formula	symmetry	case	method	remark	result
ilmenite-type lithium metaarsenate	-	-	HSE06	-	high-frequency dielectric constant ε∞ 3.25; refractive index 1.80; birefringence magnitude 0.193; reflectance R (hν < Eg) 0.082; high-frequency polarizability α∞ 4.86 Å³ per formula unit
CsRe(H3PO4)(HPO4)2	P-1	-	r²SCAN	-	rms displacement u_rms of Cs along [100] at T = 298 K 0.174 Å; r.m.s. amplitude of vibration of cesium parallel to the b axis at 298 K 0.184 Å; u_rms of Cs along c at 298 K 0.190 Å; rms displacement u_rms of Re along [100] at T = 298 K 0.105 Å; r.m.s. amplitude of vibration of rhenium parallel to the b axis at 298 K 0.112 Å; u_rms of Re along c at 298 K 0.092 Å
hexagonal titanium monoarsenide (TiAs)	P63/mmc, no. 194	-	r²SCAN	-	mean linear CTE at room temperature 9.6 ×10⁻⁶ K⁻¹; average linear CTE (300–1000 K) 10.4 ×10⁻⁶ K⁻¹; fully quasi-harmonic thermal expansion coefficient at room temperature 10.0 ×10⁻⁶ K⁻¹; electronic thermal expansion coefficient αel 0.2 ×10⁻⁶ K⁻¹; average Gruneisen parameter at room temperature 1.60; thermal pressure coefficient at room temperature 3.6 MPa/K
Ta4Fe2N	Fd-3m	-	r²SCAN	without LO-TO splitting	highest Γ-point phonon frequency 585 1/cm
tetragonal AgCuCdSiTe4	I-4, no. 82	conduction electrons	HSE06 + spin-orbit coupling	-	thermopower S with 1e+18 carriers/cm³ at 900 K -504 uV/K; thermopower S with 1e+19 carriers/cm³ at 900 K -319 uV/K; thermopower S with 1e+20 carriers/cm³ at 900 K -162 uV/K
Hf3GeO8	P-43m	-	r²SCAN	signs depend on the cell's orientation	electro-optic tensor element r41 1.51 pm/V
trigonal AgCoInF6	P-31c, no. 163	-	r²SCAN+U	-	one-dimensional r.m.s. amplitude of vibration of silver atoms at 298 K 0.130 Å; one-dimensional r.m.s. amplitude of vibration of cobalt atoms at 298 K 0.122 Å; one-dimensional r.m.s. amplitude of vibration of indium atoms at 298 K 0.118 Å; one-dimensional r.m.s. amplitude of vibration of fluorine atoms at 298 K 0.149 Å
monoclinic MgFeCr4O8	Cm, no. 8	-	r²SCAN+U	-	one-dimensional r.m.s. amplitude of vibration of magnesium atoms at 0 K 0.048 Å; one-dimensional r.m.s. amplitude of vibration of iron atoms at 0 K 0.044 Å; one-dimensional r.m.s. amplitude of vibration of chromium atoms at 0 K 0.036 Å; one-dimensional r.m.s. amplitude of vibration of oxygen atoms at 0 K 0.050 Å
MgSe	R3m	-	r²SCAN+rVV10 and r²SCAN	-	maximum squared thickness-shear coupling factor 5.5 %; largest effective transverse piezoelectric coefficient of a clamped film 0.36 C/m²; highest figure of merit for piezoelectric energy harvesting 2.1 GPa
orthorhombic MnPt3O6	Cmmm, no. 65	-	r²SCAN+U and PBEsol+U	-	high-frequency dielectric constant ε∞ 13.5; lattice contribution to the permittivity ε_latt 4.65; refractive index 3.68; birefringence magnitude 0.988; reflectance R (hν < Eg) 0.328; high-frequency polarizability α∞ 22.0 Å³ per formula unit
tetragonal Y(CO3)2	I-42d, no. 122	-	r²SCAN	has imaginary modes; may be too low, without LO-TO splitting	phonon cutoff frequency 1428 1/cm
monoclinic Mg3PtO2(BO3)2	C2/m, no. 12	-	r²SCAN	-	maximum polar LO phonon wavenumber 1504 1/cm
trigonal Sn3As2S6	P-3, no. 147	-	r²SCAN + spin-orbit coupling	The undoped crystal's own electrons and holes change the coefficient by 10 μV/K or more up to 10¹⁸ per cm³ at 600 K and up to 10¹⁹ at 900 K, and the second set's often at heavier doping and lower temperature too. Those values hang on the gap, and on giving electrons and holes the same relaxation time. r2SCAN usually makes a gap too narrow. HSE06 gives these bands a gap of 0.76 eV	thermopower S (undoped, T = 300 K) 254 uV/K; thermopower S (undoped, T = 600 K) 124 uV/K; thermopower S (undoped, T = 900 K) 78 uV/K
monoclinic HgCd5O6	C2/m, no. 12	-	r²SCAN	-	F_vib including zero-point energy at 50 K 40 meV/atom; F_vib including zero-point energy at 100 K 36 meV/atom; F_vib including zero-point energy at 200 K 20 meV/atom; F_vib including zero-point energy at 298 K -6 meV/atom; F_vib including zero-point energy at 600 K -127 meV/atom; F_vib including zero-point energy at 1000 K -346 meV/atom
cubic Hg3OCl4	P213, no. 198	-	r²SCAN	-	average vibrational frequency of the mercury atoms 78 1/cm; average vibrational frequency of the oxygen atoms 426 1/cm; average vibrational frequency of the chlorine atoms 149 1/cm
monoclinic IrBiP	P21/c, no. 14	-	r²SCAN	-	static dielectric constant κ 38.5